DFT results

crystal, space group, system, functional, remark, result
zircon (ZrSiO4), -, "defect pair of a F substitutional on O and a vacancy on the O sublattice, ground-state structure at each charge state q", r2SCAN meta-GGA, not checked against measurements, "Ω_rel for q = +3 with EF at the valence-band maximum 5.1 Å3; defect relaxation volume in charge state +3 at EF = E_CBM 18.4 Å3; formation energy shift per percent of tensile biaxial (001) strain, q = +3, at EF = EV -103 meV/%; rate of change of the formation energy with uniaxial-stress tensile strain along [100], q = +3, Fermi energy at the valence band edge, lowest value over orientations -84 meV/%; formation energy change per unit tensile strain under [100] uniaxial stress, highest value over orientations, q = +3, EF at the valence band maximum -14 meV/%"
4H-SiC, "P63mc, no. 186", "defect pair of a F substitutional on C and a Ti substitutional on Si, ground-state structure at each charge state q", DD-r²SCAN, not checked against measurements, "relaxation volume in charge state 0 9.7 Å3; rate of change of formation energy with (001) in-plane biaxial tensile strain at charge 0 -16 meV/%; strain derivative of the defect formation energy for uniaxial stress along [100] (tensile strain positive), charge state 0, minimum over defect orientations -14 meV/%; strain sensitivity of the defect formation energy under [100] uniaxial tensile stress, signed maximum over orientations (q = 0) -2 meV/%"
cubic Y2O3, "Ia-3, no. 206", "defect pair of an Al substitutional on Y and an O self-interstitial, ground-state structure at each charge state q", r2SCAN meta-GGA, not checked against measurements, "Ω_rel for q = -2 with EF at the valence-band maximum 6.4 Å3; defect relaxation volume in charge state -2 at EF = E_CBM -2.3 Å3; minimum dE_f/dε over defect orientations for biaxial tensile strain in the (001) plane, q = -2, EF at the VBM -83 meV/%; max. slope of formation energy vs. (001) biaxial tensile strain across orientational variants of the defect, q = -2, EF = VBM -41 meV/%; rate of change of the formation energy with uniaxial-stress tensile strain along [110], q = -2, Fermi energy at the valence band edge, lowest value over orientations -91 meV/%; formation energy change per unit tensile strain under [110] uniaxial stress, highest value over orientations, q = -2, EF at the valence band maximum 45 meV/%"
diamond cubic Si, -, "defect pair of Se at a substitutional site and Zn at a substitutional site, ground-state structure at each charge state q", HSE06 hybrid DFT, -, "Ω_rel for q = +1 with EF at the valence-band maximum 7.5 Å3; defect relaxation volume in charge state +1 at EF = E_CBM 4.7 Å3; minimum dE_f/dε over defect orientations for biaxial tensile strain in the (001) plane, q = +1, EF at the VBM -89 meV/%; max. slope of formation energy vs. (001) biaxial tensile strain across orientational variants of the defect, q = +1, EF = VBM -42 meV/%; rate of change of the formation energy with uniaxial-stress tensile strain along [110], q = +1, Fermi energy at the valence band edge, lowest value over orientations -59 meV/%; formation energy change per unit tensile strain under [110] uniaxial stress, highest value over orientations, q = +1, EF at the valence band maximum 4 meV/%"
zinc-blende InP, F-43m, "Be on In's site next to S on P's site, in its lowest form at each charge", r2SCAN meta-GGA, -, "relaxation volume in charge state 0 -23.7 Å3; rate of change of formation energy with (001) in-plane biaxial tensile strain at charge 0 92 meV/%; strain derivative of the defect formation energy for uniaxial stress along [110] (tensile strain positive), charge state 0, minimum over defect orientations 42 meV/%; strain sensitivity of the defect formation energy under [110] uniaxial tensile stress, signed maximum over orientations (q = 0) 49 meV/%"
BN, F-43m, "O on N's site next to Si on B's site, in its lowest form at each charge", DD-r²SCAN, the pair may not be bound; not checked against measurements, "Ω_rel for q = +2 with EF at the valence-band maximum 7.6 Å3; defect relaxation volume in charge state +2 at EF = E_CBM 8.8 Å3; formation energy shift per percent of tensile biaxial (001) strain, q = +2, at EF = EV -306 meV/%; rate of change of the formation energy with uniaxial-stress tensile strain along [110], q = +2, Fermi energy at the valence band edge, lowest value over orientations -169 meV/%; formation energy change per unit tensile strain under [110] uniaxial stress, highest value over orientations, q = +2, EF at the valence band maximum -140 meV/%"
wurtzite GaN, "P63mc, no. 186", "defect pair of a Ca substitutional on Ga and a Li interstitial defect, ground-state structure at each charge state q", r2SCAN meta-GGA, not checked against measurements, "relaxation volume in charge state 0 15.9 Å3; rate of change of formation energy with (001) in-plane biaxial tensile strain at charge 0 -342 meV/%; strain derivative of the defect formation energy for uniaxial stress along [100] (tensile strain positive), charge state 0, minimum over defect orientations -119 meV/%; strain sensitivity of the defect formation energy under [100] uniaxial tensile stress, signed maximum over orientations (q = 0) -109 meV/%"
monoclinic HfO2, -, "Ni interstitial defect, ground-state structure at each charge state q", r2SCAN meta-GGA, not checked against measurements, "Ω_rel for q = +2 with EF at the valence-band maximum 6.0 Å3; defect relaxation volume in charge state +2 at EF = E_CBM 7.7 Å3; formation energy shift per percent of tensile biaxial (001) strain, q = +2, at EF = EV -137 meV/%; strain derivative of the defect formation energy under uniaxial tension along [100], charge state +2, Fermi level at the VBM -54 meV/%"
zinc-blende GaAs, F-43m, "Bi on Ga's site, in its lowest form at each charge", DD-r²SCAN, -, "Ω_rel for q = +2 with EF at the valence-band maximum 21.1 Å3; defect relaxation volume in charge state +2 at EF = E_CBM 57.6 Å3; formation energy shift per percent of tensile biaxial (001) strain, q = +2, at EF = EV -113 meV/%; strain derivative of the defect formation energy under uniaxial tension along [110], charge state +2, Fermi level at the VBM -56 meV/%"
beta-Ga2O3, "C2/m, no. 12", "defect pair of a Be substitutional on Ga and a Zn substitutional on Ga, ground-state structure at each charge state q", r2SCAN meta-GGA, not checked against measurements, "relaxation volume in charge state 0 0.4 Å3; rate of change of formation energy with (001) in-plane biaxial tensile strain at charge 0 -33 meV/%; slope of defect formation energy vs. axial tensile strain, uniaxial stress in the [100] direction, q = 0 -20 meV/%"
WSi2, "I4/mmm, no. 139", W-on-Si antisite, r2SCAN meta-GGA, -, relaxation volume V_rel calculated with a supercell of 300 lattice sites 7.4 Å3; Bader charge on the W antisite 0.39 e
β-Si3N4, "P63/m, no. 176", "defect pair of a Mg substitutional on Si and a Mg substitutional on Si, ground-state structure at each charge state q", r2SCAN meta-GGA, not checked against measurements, "Ω_rel for q = -2 with EF at the valence-band maximum 15.9 Å3; defect relaxation volume in charge state -2 at EF = E_CBM 11.2 Å3; formation energy shift per percent of tensile biaxial (001) strain, q = -2, at EF = EV -460 meV/%; rate of change of the formation energy with uniaxial-stress tensile strain along [100], q = -2, Fermi energy at the valence band edge, lowest value over orientations -192 meV/%; formation energy change per unit tensile strain under [100] uniaxial stress, highest value over orientations, q = -2, EF at the valence band maximum -95 meV/%"
AlAu, "P21/m, no. 11", "defect pair of an O interstitial defect and a vacancy on the Al sublattice, aluminum vacancy on the 2e site, nearest neighbour Au at 2.59 Å, β = 92°", r2SCAN meta-GGA, "only metastable, as the same atoms are lower as a pair", relaxation volume V_rel calculated with a supercell of 240 lattice sites 4.9 Å3; minimum interatomic distance between the defect atom and Al 1.72 Å; offset of the O atom from the centre of the vacant lattice site 1.99 Å; net atomic charge of the O defect atom from Bader analysis -1.61 e
Mo, "Im-3m, no. 229", "I–vacancy complex, I in 14-fold Mo coordination", r2SCAN meta-GGA, "rough, from a coarse k-mesh", relaxation volume 3.7 Å3
Al3Ni5, "Cmmm, no. 65", "rearranged configuration of N initially on the Al site, started at the Al 4j position, cell setting a < b", r2SCAN meta-GGA, a host atom left its site as it relaxed, relaxation volume V_rel calculated with a supercell of 192 lattice sites 1.3 Å3; minimum interatomic distance between the defect atom and Ni 1.79 Å; relaxation displacement of the N defect atom away from the site where it began 1.53 Å
alpha-quartz GeO2, P3121, "Hf on Ge's site next to N on O's site, in its lowest form at each charge", DD-r²SCAN, the pair may not be bound; not checked against measurements, "Ω_rel for q = -1 with EF at the valence-band maximum 19.6 Å3; defect relaxation volume in charge state -1 at EF = E_CBM 12.0 Å3; formation energy shift per percent of tensile biaxial (001) strain, q = -1, at EF = EV -70 meV/%; rate of change of the formation energy with uniaxial-stress tensile strain along [100], q = -1, Fermi energy at the valence band edge, lowest value over orientations -57 meV/%; formation energy change per unit tensile strain under [100] uniaxial stress, highest value over orientations, q = -1, EF at the valence band maximum 16 meV/%"